First-principles data

With PBEsol, we obtain for YRu3Si2 (space group P6/mmm) a shear modulus of 87 GPa and a Young's modulus of 228 GPa.
With the study of a defect (r²SCAN, against HSE06's band edges), we obtain for Al on Sn's site in Be2Sn2AsP3 (space group C2) a defect's formation energy in mid-gap, under the growth that favours it of 0.09 eV and a defect's formation energy in mid-gap on its cheapest site, under the growth that favours it of 0.09 eV.
With r²SCAN, we obtain for MnFe4Ge (space group Cmmm) a mean energy of a set of vacancies of 1.04 eV.
With r²SCAN+rVV10, we obtain for InMoO4 (space group P2/c) a density of 6.48 g/cm³, an energy above competing phases of 24 meV/atom and a cohesive energy of 5.35 eV/atom.